Simulation summary

Crystal  Space group  System  Theory  Remark  Result
Hf2SiGeO8  I-4m2, No. 119  -  OFR2  -  ΔE_f -2.97 eV/atom
KNaLaTaO5  P4/nmm, No. 129  Mo at the Ta position (MoTa), 1 in 4  PBEsol  -  net μ_spin per cell 1 μB
Cs2LiFeCl6 (cesium lithium iron chloride)  -  (110) thin film, about 14 Å thick, with I for the outermost Cl  r²SCAN  -  work function Φ 5.42 eV
MgCrFe2B4 (magnesium chromium iron boride)  Pmmm, No. 47  C at the B position (CB) (3-fold site), 1 in 16  r²SCAN  doubtful: the cells may be in different spin or electronic states, so their differences needn't come from the stated change  density of states N(E) averaged over approximately E_F ± 0.4 eV 0.296 states/eV per atom; spin polarization near E_F -31.60 %; net μ_spin per cell 8.304 μB
GeSiC  Cm, No. 8  (010)-oriented surface, 9.9 Å film  HSE06  -  ionisation energy 4.97 eV
Li2TeI6  -  Se substituting for Te in a sheet, 1 in 7  HSE06  -  ionisation energy 6.88 eV
intermetallic Sr4RhAg  C2/c, No. 15  -  r²SCAN+D3(BJ)-ATM  -  density of states N(E) averaged over approximately E_F ± 0.4 eV 0.572 states/eV per atom
Zr3TiMoC5 (zirconium titanium molybdenum carbide)  Cm, No. 8  neutral antisite Ti on the Zr sublattice (TiZr) (site 3 of 3), 30-atom cell, from the pure elements  r²SCAN  doubtful: it includes the strain energy of another functional's geometry  E_form -0.04 eV
Ca2RuGa3  P63/mmc  (10-10) surface, 9.5 Å film  PBEsol  -  surface formation energy 0.93 J m⁻²
HfZr2TiMo2O12  P1, No. 1  -  r²SCAN  -  net magnetic moment μ 0.22 μB per atom
intermetallic La3Ir3Ga2  Cmcm, No. 63  -  PBEsol  without LO-TO splitting  ω_max(Γ) 200 cm^-1
intermetallic RuNi3Al4  P4/mmm, No. 123  Pt at the Ni position (PtNi) (next to 8 Al and 6 Ni), 1 in 12  r²SCAN  -  density of states N(E) averaged over approximately E_F ± 0.4 eV 0.402 states/eV per atom